Q: What does revPBE give for B2 NiGa (Pm-3m) (on the lattice of NiAl)?
A: The magnetic moment per atom is 0.00 Bohr magnetons per atom.

Q: What does LDA (VWN) give for WCrN$_{2}$ (P3m1)?
A: The magnetic moment per atom is 0.42 Bohr magnetons per atom.